{"formula": "Mo2O3(OH)", "sg": "P1", "xc": "r2SCAN+U", "magnetic moment per atom [μB per atom]": 0.0}
{"formula": "Fe2Al5Ge3", "sg": "Pmma", "xc": "r²SCAN", "magnetic moment per atom [μB per atom]": 0.0}